* Mg6TiO8 (space group Cmcm), ion: Mg, by: vacancy, directions: 1: a learned potential (on structures that it relaxed and DFT didn't) E$_m$(V_Mg) along the lowest-barrier path (MLIP) 0.87 eV